DFT results

RPBE run on P at the grain boundary of a Σ13 (431)[1̄11] symmetric tilt bicrystal of bcc Mo, solute coverage 0.99 atoms/nm² (remark: the same calculation in r2SCAN missed its lab check) finished: segregation energy at the most stable site, relative to the most stable site in bulk Mo (negative = bound) = -1.38 eV